| Crystal | System | Functional | Remark | Segregation energy at the preferred site with respect to the substitutional position in bulk Rh (negative = exothermic) [eV] |
|---|---|---|---|---|
| Mg at the Σ5 (310)[001] symmetric tilt grain boundary in fcc Rh | one solute atom per 0.91 nm² | RPBE | the same calculation in r2SCAN missed its lab check | -0.50 |